Computed values

Formula, Space group, System, Theory, Remark, Mean phonon-defect scattering rate from the mass change alone (0.5 THz) [ns⁻¹], Mean phonon-defect scattering rate from the mass change alone (1 THz) [ns⁻¹], Mean phonon-defect scattering rate from the mass change alone (1.5 THz) [ns⁻¹], Mean phonon-defect scattering rate from the mass change alone (2 THz) [ns⁻¹], Mean phonon-defect scattering rate from the mass change alone (3 THz) [ns⁻¹], Mean phonon-defect scattering rate from the mass change alone (4 THz) [ns⁻¹]
diamond-cubic Ge, No. 227, "cobalt substitutional, uncharged, spin moment 1 μ_B per defect, 1e20 defects per cm³", r2SCAN + T-matrix and Boltzmann transport, this method missed its lab check; leaves out scattering by the defect's spin or reorientation, 0.00039, 0.0068, 0.046, 0.35, 1.4, 0.73